When 2H-niobium diselenide is calculated with vdW-DF3-opt2, the Poisson's ratio (Hill average) is 0.305.